Calculated properties

| crystal | space group | system | method | remark | result |
|---|---|---|---|---|---|
| reaction [InBr₂(H₂O)₄]⁺ (octahedral, singlet) → [InBr₂(H₂O)₃]⁺ (trigonal bipyramidal, singlet) in water | - | water in the balanced reaction taken as liquid | r2SCAN-D4/SMD//B3LYP-D4 with no outer waters | not checked against measurements | standard-state Gibbs free energy change (25 °C) 21.0 kJ/mol |
| gas-phase reaction Si(OCH3)3(CH2CH2CH3) + cyclo[NHSiH2NHSiH2] → Si(OCH3)2(CH2CH2CH3)(NHSiH2NHSiH2OCH3) | - | second reactant: a molecular model of a silazane ring of two Si; surface modeled: silicon nitride | ωB97X-D3(BJ) | - | Hirshfeld charge on the less positive Si at the reaction site in the product 0.41 e; Hirshfeld charge on the more positive Si at the reaction site in the product 0.50 e |
| WSi2 | I4/mmm | interstitial Re | r2SCAN | - | Re site moment, m(Re) 0 μ_B; Ω_rel 27.5 Å3; minimum Re-Si distance 2.30 Å; minimum Re-W distance 2.53 Å |
| CuCl(110) | - | ligand transfer Cl* + HCOOH → HCOO* + HCl, which hands HCOO to a top Cu atom (originally bonded to 3 Cl), 1.60 nm² cell | rev-vdW-DF2//r2SCAN+rVV10 | not checked against measurements; the whole slab distorted, so it may not be the real surface | adsorption energy E_ads prior to reaction, with negative values for exothermic adsorption -0.53 eV; reaction energy from the separated reactants to the separated products 0.54 eV; energy change from the separated reactants to the products as adsorbed, desorption not included 0.32 eV; desorption energy (E_des) of the gas-phase product 0.23 eV |
| sapphire (aluminium oxide) | - | Cuᵢ, charge state +2, 1 unpaired electron, free-carrier scattering neglected, defect concentration 1×10²⁰ cm⁻³, directionally averaged | PBEsol (partly with r2SCAN force constants) + T-matrix and Boltzmann transport | the same calculation in r2SCAN missed its lab check on dopants that give free carriers; the defect's scattering is probably a little low; leaves out scattering by the defect's spin or reorientation; sensitive to a small gap between the defect's levels | κL (300 K, massless defect, IFC perturbation only) 26.7 W/(m K) |
| adsorbate-free Co(0001) surface | - | ordered monolayer of the thiol C18H38S (R-SH → RS* + ½ H2, R = octadecyl), grafting density 4.76 molecules/nm², 1 per simulation cell | optB88-vdW on rev-vdW-DF2 geometries | not checked against measurements; uncertain by about 0.2 μB | adsorption-induced change in the spin magnetic moment of the ferromagnetic slab -0.7 μB per molecule |
| the gas-phase dissociative electron attachment e⁻ + Ru(NH2)(hfac)(CO)2 → Ru(NH2)(hfac)(CO)⁻ + CO | - | hfac: hexafluoroacetylacetonato | ωB97M-V//ωB97X-D3(BJ) | not checked against measurements | minimum energy thermochemically required for the reaction at 0 K -0.98 eV |
| third transition state in the aqueous cleavage of the Ge-Si bond of Ge(OH)2-Si on an edge of a ten-atom cage cut from silicon and capped with H, as on a (100) face, with Si elsewhere (a cluster model of SiGe) by F⁻ | - | 3 further explicit waters, etchant at 1 mol/L, associative path; at this point: H transfer | B3LYP-D4/C-PCM | - | length of the Ge–Si bond to the leaving group 4.233 Å; magnitude of the imaginary vibrational frequency 1519 cm^-1 |
| bare m-HfO₂(1̄11) surface | - | C atom (in C3H5O2; bonded to 2 O and C) of reacted EtCOOH (split into C3H5O2 (on Hf) and H (on O)), coverage 0.76 × 10¹⁴ cm⁻² | PBEsol ΔSCF on r2SCAN+rVV10 geometries | its lab check passed, but had no case like this; other products may be lower; less sure, as electrons probably drifted into a level that the hole pulls down | C 1s core-level binding energy (CLBE, from the surface's pre-adsorption vacuum level, aligned to one measured peak) 293.67 eV |
| amorphous GaZnO_x (Ga/Zn = 2/1) | - | Ga atom (with a share of the trapped electrons; neighbours O at 1.88, 1.91 and 2.04 Å; nearest metal Zn at 2.37 Å; 5.64 Å from the defect) at interstitial H (charge -1; as a hydroxyl; nearest metals Ga at 2.4 Å, Ga at 2.4 Å, Ga at 2.6 Å, Ga at 2.9 Å and Ga at 3.0 Å) | r2SCAN | a learned potential made the glass; metals trap two of the electrons; includes a lasting rearrangement of the glass | increase in s-electron count within the atomic sphere relative to the same atom without the defect 0.16 |
| monolayer boron phosphide on a polar monolayer of α-In2Se3-type Ga2S3 | - | 2×2 on √3×√3 cells, rotated by 30°, the polar layer strained to fit, the polar layer's dipole towards boron phosphide, which lies on its fourfold side | HSE06 on r2SCAN+rVV10 geometries | not checked against measurements | calculated band gap Eg 1.33 eV |
| gas-phase reaction of IrH(CO)₃ with HI giving the oxidative-addition product IrH₂I(CO)₃ | - | - | transition-state theory with Eckart tunneling on ωB97M-V//ωB97X-D3(BJ) | this method missed its lab check on rates; overstated, as the saddle lies below the reactants; may be far slower at low pressure | log10(k∞/k_coll) at 100 °C -1.7; log10(k∞/k_coll) at 200 °C -2.2; log10(k∞/k_coll) at 300 °C -2.5; log10(k∞/k_coll) at 400 °C -2.7 |
| low-quartz SiO₂ (0001) surface covered with geminal silanols at 9.7 OH groups per nm² | - | etch step (*O)2SiF(OH) + HF(g) + H2O(g) → (*O)2SiF2 + H2O(g) + H2O(g) (HF replacing OH, with H2O as the proton's relay), lateral cell size: 1.44 nm² | HSE06-D3(BJ)//r2SCAN+rVV10 | - | calculated HOMO–LUMO gap of the thin slab before the step, including surface states 7.45 eV; highest occupied level of the slab relative to the vacuum level before reaction -9.12 eV; LUMO level of the slab before the etch step (E_vac = 0) -1.67 eV; calculated Eg (thin slab with surface states, after the step, any gaseous product desorbed) 7.41 eV; highest occupied eigenvalue of the reacted slab, referenced to the vacuum level, with no gas-phase products present -9.09 eV; bottom of the slab's unoccupied states relative to vacuum at the end of the step, with any evolved gas removed -1.68 eV |
| an O vacancy in a stack of monoclinic HfO2(001) between Ti3AlC(001) electrodes | - | 4.3 Å from the electrode's outer plane at interface 2, in the monoclinic HfO2, at a site bonded to 4 Hf, 7.5×10¹³ per cm² | HSE06 | one site in one model; includes a false magnetism of the electrode | smallest Hf-Hf separation across the vacancy 3.38 Å |
| amorphous In-Ga-Zn oxide (In:Ga:Zn = 1:1:2) | - | O atom (neighbours Ga at 1.88 Å (which has 4 O), Zn at 1.99 Å (4 O), Zn at 2.01 Å (4 O), Zn at 2.02 Å (4 O); 2.99 Å from the defect) at an O vacancy holding one H (charge +1; as H on metal; the missing O was bonded to 2 Ga and 1 Zn; nearest metals Ga at 1.8 Å, Zn at 2.2 Å, Ga at 2.9 Å, Zn at 3.1 Å and Zn at 3.2 Å) | LAK on r2SCAN geometries | such values missed their lab check; a learned potential made the glass; includes a lasting rearrangement of the glass | ¹⁷O C_Q -2.89 MHz; asymmetry ηQ of the quadrupole coupling tensor 0.45 |
| the reaction SiHCl3* → SiCl3* + H* on Co/Si-terminated CoSi(100) precovered with 3.4 CO per nm² | - | 1.17 nm² cell | harmonic transition-state theory on r2SCAN+rVV10//rev-vdW-DF2 | the same calculation in rev-vdW-DF2 missed its lab check on clean surfaces' barriers; an adsorbed state may be short-lived; an earlier saddle may be higher; the slab's lower magnetic state isn't used; may be too fast, as any rise to the separated fragments isn't counted | base-10 logarithm of the forward reaction rate constant in s⁻¹ at 200 °C 7.0; base-10 logarithm of the forward reaction rate constant in s⁻¹ at 300 °C 7.9; base-10 logarithm of the forward reaction rate constant in s⁻¹ at 400 °C 8.5 |